{"formula": "(100)-oriented ordered In0.25Ga0.75 surface", "sg": "I4/mmm, no. 139", "case": "8.1-Å-thick slab", "xc": "DFT-r2SCAN", "calculated energy band gap [eV]": 0.00}
{"formula": "TaW3S3Se5", "sg": "P3m1, no. 156", "case": "neutral W vacancy (next to 3 S and 3 Se), 36-atom simulation cell", "xc": "r2SCAN+D3(BJ)", "mean outward relaxation of the nearest neighbours around the defect [Å]": 0.045, "maximum host-atom displacement [Å]": 0.162}